According to HSE06, the V(Te)^{0} defect (site 2 of 5) in Hg6SeTe5 (space group Pm, monoclinic) (24-atom cell) has a computed largest energy gap near the Fermi level of 0.520 eV and a computed HOMO-LUMO gap of 0.520 eV. According to PET-OMat-S (machine-learned potential), the Zn(Au) defect (site 1 of 3) in Au5Mg4Y (space group P4/mmm, tetragonal) (1 in 20) has a substitutional energy of 0.96 eV. At the PBEsol level, the La(Au)^{0} defect in AuLaSSrTe2 (space group Cmcm, orthorhombic) (36-atom cell) (remark: doubtful: the moment doesn't fit the electron count, so bands are partly filled on this k-mesh) shows a cell spin magnetic moment of 1.441 μB and a largest local spin magnetic moment μ_spin of 0.235 μB. According to HSE06, the (11-20) surface of Cd2MgS4Zn (space group R3m, rhombohedral) (6.0 Å film) has a specific surface energy of 0.47 J/m^2. According to r²SCAN, AlIn4PSb4 (space group I-4m2, tetragonal) has a V/N of 32.0 Å^3/atom. According to HSE06+D3(BJ), a 2D sheet of SSe3SnTi (space group Cm, monoclinic) (1 layer) has an electronic DOS in a window of about ±0.2 eV centered on the Fermi energy of 0.107 states/eV per atom. According to PBEsol, rhombohedral CuLaO3 has an electronic DOS in a window of about ±0.4 eV centered on the Fermi energy of 0.258 states/eV per atom. At the BEEF-vdW level, the V(Al)^{0} defect (6-fold site) in AlGaMgO4 (space group Cm, monoclinic) (28-atom cell) shows a cell spin magnetic moment of 3 μB and a largest local spin magnetic moment μ_spin of 0.578 μB. According to PBEsol, Sc substituting for Y in Mg2YAu (space group F-43m) (1 in 8) has an electronic DOS in a window of about ±0.4 eV centered on the Fermi energy of 0.518 states/eV per atom. According to MS-PBEl, Ge3Ir2Ti3 (space group P-62m, hexagonal) has an electronic DOS in a window of about ±0.4 eV centered on the Fermi energy of 0.580 states/eV per atom. According to HSE06, pilsenite (Bi4Te3) has a computed HOMO-LUMO gap of 0.032 eV. At the HSE12 level, a 2D sheet of CdI2-type Br2Co (4 layers) shows an electron affinity χ of 3.50 eV. According to LDA, LiAgMn2Zr2S8 (space group Imm2) (remark: not the ground state) has a largest local spin magnetic moment μ_spin of 3.713 μB. At the HSE06 level, the V(Ge)^{0} defect (next to 2 Ge, 2 Ir and 4 Ni) in Ge2IrNi (space group Pmc2_1, orthorhombic) (32-atom cell, from the pure elements) (remark: doubtful: it includes the strain energy of another functional's geometry) shows a formation enthalpy of 3.19 eV. At the PBEsol level, the V(Al)^{0} defect in AlAsGaN (space group P222_1, orthorhombic) (32-atom cell) shows an electronic DOS in a window of about ±0.4 eV centered on the Fermi energy of 0.210 states/eV per atom. According to HSE06+D3(BJ), Pb substituting for Ga (site 5 of 7) in Ga7AlTe4Se4 (space group P3m1) (1 in 21) has a computed largest energy gap near the Fermi level of 0.577 eV, a computed HOMO-LUMO gap of 0.000 eV and a largest local spin magnetic moment μ_spin of 0.079 μB. At the HSE06 level, CdSSeTeZn2 (space group Cm, monoclinic) shows a volumetric mass density of 5.176 g cm⁻³, a mean nearest-neighbour distance of 2.474 Å, a unit cell dimension a of 21.66 Å, a unit-cell edge length b of 4.183 Å, a c of 7.237 Å and a cell angle beta (conventional cell) of 109.5 degrees. According to N12-SX, the (10-10) surface of MgN2Ti (space group R-3m, rhombohedral) (3.5 Å film) has an electron affinity χ of 2.52 eV. According to PBEsol+D3, the C(N) defect (site 1 of 3) in AlGa2N3 (space group P-4m2, tetragonal) (1 in 24) (remark: doubtful) has a cell spin magnetic moment of 0.333 μB and a largest local spin magnetic moment μ_spin of 0.125 μB. At the r²SCAN level, the (101) surface of scheelite O4SrW (14.8 Å film) shows an electron affinity χ of 1.01 eV. At the AM05 level, the (11-20) surface of AlNV2 (space group P6_3/mmc, hexagonal) (7.1 Å film) shows an electronic DOS in a window of about ±0.2 eV centered on the Fermi energy of 0.804 states/eV per atom. At the r²SCAN level, NbO12TaY5 (space group C2, monoclinic) shows a volumetric mass density of 5.927 g cm⁻³, a mean nearest-neighbour distance of 2.125 Å, a unit cell dimension a of 12.36 Å, a unit-cell edge length b of 5.868 Å, a c of 7.372 Å and a cell angle beta (conventional cell) of 107.5 degrees. At the r2SCAN+rVV10 level, the (001) surface of Mo2V (space group C2/m, monoclinic) (13.1 Å film) shows a WF of 4.69 eV. According to r²SCAN, the (10-10) surface of PoTi (space group P6_3/mmc, hexagonal) (9.7 Å film) has a specific surface energy of 0.48 J/m^2.